Calculated properties

With rVV10, we obtain for rhombohedral ordered Bi₂Se₀.₅Te₂.₅ [R-3m, No. 166] (uniaxial strain ∥ [1-100]: +1.6%) a strain energy E_s of 1.277 meV atom⁻¹ and a σ (uniaxial, tension positive) of 0.740 GPa. Calculations on monoclinic lithium aluminum iridium oxide (Li₂AlIrO₄) [P2/m, No. 10] (biaxially strained by -2% in the (100) plane) with DFT-r2SCAN yield a wavenumber of the lowest-lying optical phonon at the Brillouin zone centre (negative if imaginary) of 154.3 cm-1, a mean high-frequency relative permittivity of 4.112 and a long-wavelength refractive index n_∞ averaged over polarisation directions of 2.028. Calculations on rhombohedral sodium cobalt oxide (Na₂CoO₂) [R-3m, No. 166] with DFT-r2SCAN yield a magnetic moment of 0.69 μB per atom. With DFT (LDA), we obtain for YAlN2 [P3m1] (+1.5% uniaxial strain along [1-100]) a volume per atom of 13.9 A^3/atom. Calculations on γ-HAlO₂ [Cmc2₁, No. 36] with RS-DDH yield a theoretical bandgap of 9.14 eV. Calculations on rhombohedral strontium gold arsenide (Sr₂AuAs) [R-3m, No. 166] with DFT-PBEsol yield a volume per atom of 30.9 A^3/atom. Calculations on hexagonal NbRuPd intermetallic [P6₃/mmc, No. 194] with DFT-PBEsol yield a wavenumber of the lowest-lying optical phonon at the Brillouin zone centre (negative if imaginary) of 88.04 cm-1, a phonon-limited basal-plane resistivity at 300 K of 37.80 μΩ·cm, a c-axis electron-phonon resistivity at 300 K of 23.25 μΩ·cm, an EPC constant λ of 0.518 and a mean free path of electrons at 300 K of 4.967 nm. Calculations on hexagonal vanadium indium nitride (V₂InN) [P6₃/mmc, No. 194] (lattice parameters set to Ti₂InN values) with DFT-r2SCAN (remark: doubtful) yield a phonon-limited basal-plane resistivity at 300 K of 118.0 μΩ·cm, a c-axis electron-phonon resistivity at 300 K of 203.6 μΩ·cm, an EPC constant λ of 1.580 and a mean free path of electrons at 300 K of 0.956 nm. With M08-SO, we obtain for ZnGaAsS [R3m] a theoretical bandgap of 3.39 eV. In experiments on MoTe2 (P63/mmc) at ambient pressure, the band gap is 1.0 eV (indirect, bulk). With B1WC, we obtain for 3R-MoTe2 [R3m] (at 3 GPa) a theoretical bandgap of 1.23 eV. With DFT (LDA), we obtain for monoclinic Br3 Cl1 Hg1 K2 [Cm, No. 8] (remark: doubtful: it relaxed to a cell whose proportions differ from the given one's by over 8%) a ΔH_f of -1.53 eV atom⁻¹. Calculations on triclinic Be1 Ge1 Na2 S3 Se1 [P1, No. 1] with PET-MAD-S 1.6 (machine-learned potential) yield a polycrystalline shear modulus in the Voigt-Reuss-Hill approximation of 14.71 GPa, an isotropic Young's modulus in the Voigt–Reuss–Hill (VRH) scheme of 39.13 GPa, a frequency of the highest optical mode at Γ in the computed cell of 554.5 cm-1, a mixing energy relative to Na₂BeGeSe₄ and Na₂BeGeS₄ in the I-4 structure of 1.149 meV atom⁻¹, a Poisson's ratio (Hill) of 0.330 and an aggregate compressional wave velocity V_P of 4.453 km s⁻¹. Calculations on monoclinic In4 N1 P3 [Cm, No. 8] with r2SCAN+SOC yield a volume per atom of 22.9 A^3/atom. Calculations on orthorhombic Hf₃Ti₂In intermetallic [Cmmm, No. 65] (3 GPa) with DFT-HSE06 yield a volume per atom of 20.1 A^3/atom. With rVV10, we obtain for trigonal zirconium vanadium bromide (ZrVBr₆) [P-31m, No. 162] (4.5 GPa) a magnetic moment of 0.00 μB per atom. Calculations on orthorhombic sodium indium iodide (NaIn₂I₃) [Immm, No. 71] with rev-vdW-DF2 yield a volume per atom of 39.9 A^3/atom.